DFT results

Compound	Symmetry	Case	Theory	Remark	Result
In4Se3	Pnnm	-	r²SCAN+rVV10	-	r.m.s. amplitude of vibration of indium parallel to the a axis at 298 K 0.140 Å; rms displacement of In along the b axis at 298 K 0.146 Å; u$_{rms}$,∥c(In, 298 K) 0.144 Å; r.m.s. amplitude of vibration of selenium parallel to the a axis at 298 K 0.130 Å; rms displacement of Se along the b axis at 298 K 0.131 Å; u$_{rms}$,∥c(Se, 298 K) 0.108 Å
FeTiTe	F-43m	at 600 K	DFT-r2SCAN	-	cubic anharmonic force as a percentage of the harmonic force at classical thermal displacements 18; percentage contribution of four-phonon processes to the scattering of heat-carrying phonons 6; percentage contribution of tunneling to thermal conductivity 1
GeSiSe$_{3}$	C2/m, no. 12	at T = 300 K	r²SCAN+rVV10	-	median phonon mean free path for heat conduction 21 nm; median v$_{g}$ of heat-carrying phonons 2.1 km s⁻¹; median heat-carrier lifetime 9.6 ps
Ti(PO$_{4}$)F	C2/c, no. 15	free holes	HSE06 + SOC	-	Seebeck coefficient at room temperature and a carrier concentration of 1e+18 cm⁻³ 748 μV/K; Seebeck coefficient at room temperature and a carrier concentration of 1e+19 cm⁻³ 549 μV/K; Seebeck coefficient at room temperature and a carrier concentration of 1e+20 cm⁻³ 353 μV/K; Seebeck coefficient at room temperature and a carrier concentration of 1e+21 cm⁻³ 169 μV/K
Cs2PbCl6	Fm-3m	holes	r²SCAN + SOC	-	max. power factor/τ (T = 300 K) 21 ×10¹⁰ W/(m K² s); max. power factor/τ (T = 600 K) 31 ×10¹⁰ W/(m K² s); max. power factor/τ (T = 900 K) 36 ×10¹⁰ W/(m K² s)
BaV$_{2}$O$_{6}$	C222, no. 21	-	DFT-r2SCAN	-	Raman shift of the strongest line 1001 1/cm; area % of the strongest Raman peak 26; Raman scattering efficiency S of the strongest mode 280 ×10⁻⁹ per cm per sr; total Raman scattering efficiency 1100 ×10⁻⁹ per cm per sr; mean optical dielectric constant 3.60
GdPdP	P6$_{3}$/mmc, no. 194	-	DFT-r2SCAN	-	magnetization M 2.36 μB/atom
FePt$_{2}$O$_{6}$	P$\bar{3}$1m, no. 162	at T = 300 K	DFT-r2SCAN	-	50% thermal conductivity accumulation frequency 91 1/cm; 90% thermal conductivity accumulation frequency 280 1/cm
K$_{2}$NiAs$_{2}$	Cmcm, no. 63	-	DFT-HSE06	-	electronic dielectric constant 6.64; refraction index 2.58; Δn 0.447; below-gap reflectance 0.194; electronic polarizability 20.0 Å³ per formula unit
BaYAgTe$_{3}$	Cmcm, no. 63	-	DFT-HSE06	-	electronic dielectric constant 7.53; refraction index 2.74; Δn 0.129; below-gap reflectance 0.217; electronic polarizability 31.5 Å³ per formula unit
HfTaVO$_{6}$	P4$_{2}$nm, no. 102	at T = 600 K	r²SCAN+U	-	lattice thermal conductivity (k$_{L}$) 4.4 W/mK; isotopically pure lattice thermal conductivity 4.4 W/mK; lattice thermal conductivity of a polycrystal with 100 nm grains 3.5 W/mK; phonon thermal diffusivity D$_{ph}$ 1.3 mm²/s; volumetric heat capacity at constant volume 3.30 MJ/(m³ K); heat-capacity-weighted mean anharmonic linewidth relative to frequency (%) 4.7
TiS	P6$_{3}$/mmc, no. 194	-	DFT-r2SCAN	-	nearest-neighbour Ti–S distance 2.48 Å
Cu$_{3}$AuS$_{2}$	P1, no. 1	free holes	r²SCAN + SOC	The undoped crystal's own electrons and holes change the coefficient by 10 μV/K or more up to 10¹⁸ per cm³ at 600 K and up to 10¹⁹ at 900 K, and the second set's often at heavier doping and lower temperature too. Those values, of which some even have their sign reversed, hang on the gap, and on giving electrons and holes the same relaxation time. r2SCAN usually makes a gap too narrow. HSE06 gives these bands a gap of 1.12 eV	Seebeck coefficient at 600 K and a carrier concentration of 1e+18 cm⁻³ 360 μV/K; Seebeck coefficient at 600 K and a carrier concentration of 1e+19 cm⁻³ 342 μV/K; Seebeck coefficient at 600 K and a carrier concentration of 1e+20 cm⁻³ 166 μV/K; Seebeck coefficient at 600 K and a carrier concentration of 1e+21 cm⁻³ 85 μV/K
Mg$_{2}$AuInS$_{4}$	I$\bar{4}$2m, no. 121	-	DFT-r2SCAN	-	highest frozen-ion linear electro-optic coefficient 0.17 pm/V
TlDyTe$_{2}$	R$\bar{3}$m, no. 166	-	r²SCAN+rVV10	without LO-TO splitting	highest Γ-point phonon frequency 143 1/cm
Sr$_{2}$MgAs$_{2}$	Cmc2$_{1}$, no. 36	at T = 600 K	r²SCAN+rVV10	-	lattice thermal conductivity κ$_{L}$ in the a direction 1.8 W/mK; κ$_{L}$,b 1.1 W/mK; c-axis phonon thermal conductivity k$_{ph}$ 1.4 W/mK
Ca$_{2}$PN$_{3}$	Cmce, no. 64	conduction-band electrons	r²SCAN + SOC	-	Seebeck coefficient at room temperature and a carrier concentration of 1e+18 cm⁻³ -452 μV/K; Seebeck coefficient at room temperature and a carrier concentration of 1e+19 cm⁻³ -260 μV/K; Seebeck coefficient at room temperature and a carrier concentration of 1e+20 cm⁻³ -118 μV/K; Seebeck coefficient at room temperature and a carrier concentration of 1e+21 cm⁻³ -58 μV/K
ordered Zr$_{0.5}$Ti$_{0.5}$O$_{2}$	P1, no. 1	conduction-band electrons	HSE06 + SOC	The electrons are so heavy that they may hop rather than move in bands, which the calculation assumes	max. power factor/τ (T = 300 K) 7.5 ×10¹⁰ W/(m K² s); max. power factor/τ (T = 600 K) 9.2 ×10¹⁰ W/(m K² s); max. power factor/τ (T = 900 K) 10 ×10¹⁰ W/(m K² s)
ordered Cd$_{0.5}$Zn$_{0.5}$Te$_{0.75}$Se$_{0.25}$	C2, no. 5	-	r²SCAN + SOC	-	intrinsic Seebeck coefficient along the direction of highest electrical conductivity at 600 K -592 μV/K; intrinsic Seebeck coefficient along the direction of highest electrical conductivity at 900 K -401 μV/K; intrinsic thermopower along the second most conductive direction at 600 K -674 μV/K; intrinsic thermopower along the second most conductive direction at 900 K -439 μV/K; 600 K undoped thermopower along the axis of third-highest σ -735 μV/K; 900 K undoped thermopower along the axis of third-highest σ -470 μV/K
BiBO3	P21/c	-	DFT-r2SCAN	-	lattice vibrational free energy at 50 K 87 meV/atom; lattice vibrational free energy at 100 K 85 meV/atom; lattice vibrational free energy at 200 K 74 meV/atom; lattice vibrational free energy at 298 K 56 meV/atom; lattice vibrational free energy at 600 K -32 meV/atom; lattice vibrational free energy at 1000 K -199 meV/atom
Li$_{4}$WO$_{5}$	P$\bar{1}$, no. 2	free holes	HSE06 + SOC	-	Seebeck coefficient at 600 K and a carrier concentration of 1e+18 cm⁻³ 825 μV/K; Seebeck coefficient at 600 K and a carrier concentration of 1e+19 cm⁻³ 626 μV/K; Seebeck coefficient at 600 K and a carrier concentration of 1e+20 cm⁻³ 428 μV/K; Seebeck coefficient at 600 K and a carrier concentration of 1e+21 cm⁻³ 230 μV/K
CaTi2O4-type MgAl$_{2}$O$_{4}$	-	at T = 600 K	DFT-r2SCAN	-	50% thermal conductivity accumulation frequency 171 1/cm; 90% thermal conductivity accumulation frequency 491 1/cm
GeAs$_{4}$Se$_{8}$	F$\bar{4}$3m, no. 216	-	r²SCAN+rVV10	-	mean vibrational wavenumber of the Ge sublattice 186 1/cm; mean vibrational wavenumber of the As sublattice 130 1/cm; mean vibrational wavenumber of the Se sublattice 129 1/cm
Nb$_{5}$N$_{6}$	P6$_{3}$/mcm, no. 193	at T = 300 K	DFT-r2SCAN	-	50% thermal conductivity accumulation frequency 128 1/cm; 90% thermal conductivity accumulation frequency 239 1/cm
Ba$_{3}$Si$_{2}$As$_{4}$	C2/c, no. 15	at T = 300 K	r²SCAN+rVV10	-	median phonon mean free path for heat conduction 21 nm; median v$_{g}$ of heat-carrying phonons 1.8 km s⁻¹; median heat-carrier lifetime 9.8 ps
Cu$_{2}$SiO$_{3}$	Imm2, no. 44	-	r²SCAN + SOC	The undoped crystal's own electrons and holes change the coefficient by 10 μV/K or more up to 10¹⁸ per cm³ at 600 K and up to 10¹⁹ at 900 K, and the second set's often at heavier doping and lower temperature too. Those values, of which some even have their sign reversed, hang on the gap, and on giving electrons and holes the same relaxation time. r2SCAN usually makes a gap too narrow. HSE06 gives these bands a gap of 2.34 eV; The holes are so heavy that they may hop rather than move in bands, which the calculation assumes	thermopower S (undoped, T = 600 K) -676 μV/K; thermopower S (undoped, T = 900 K) -474 μV/K
YCrGeO$_{5}$	Pbam, no. 55	-	r²SCAN+U	-	rms atomic displacement of yttrium per Cartesian direction at 0 K 0.035 Å; rms atomic displacement of chromium per Cartesian direction at 0 K 0.035 Å; rms atomic displacement of germanium per Cartesian direction at 0 K 0.032 Å; rms atomic displacement of oxygen per Cartesian direction at 0 K 0.053 Å
ilmenite CoTiO$_{3}$	-	-	r²SCAN+U	-	dω/dP of the highest-frequency phonon 3.5 cm-1/GPa; Grüneisen constant of the highest-frequency vibration 0.97; minimum mode Grüneisen parameter for frequencies at or above 50 cm-1 0.79; volumetric elastic modulus 191 GPa
Ba$_{3}$Mo$_{2}$O$_{9}$	R$\bar{3}$c, no. 167	-	DFT-r2SCAN	-	ΔH$_{f}$ -2.79 eV per atom
CuCrF$_{6}$	R$\bar{3}$, no. 148	-	DFT-HSE06	-	electronic dielectric constant 4.88; refraction index 2.21; Δn 0.140; below-gap reflectance 0.142; electronic polarizability 11.9 Å³ per formula unit
LaFeTeO$_{6}$	P$\bar{3}$1c, no. 163	-	r²SCAN+U	-	nearest-neighbour Te–O distance 1.93 Å; nearest-neighbour Fe–O distance 2.03 Å; nearest-neighbour La–O distance 2.46 Å
BaSr$_{2}$AlO$_{4}$F	I4/mcm, no. 140	-	DFT-r2SCAN	-	mean Ba on-site force constant 104 N/m; mean Sr on-site force constant 134 N/m; mean Al on-site force constant 441 N/m; mean O on-site force constant 171 N/m; mean F on-site force constant 75 N/m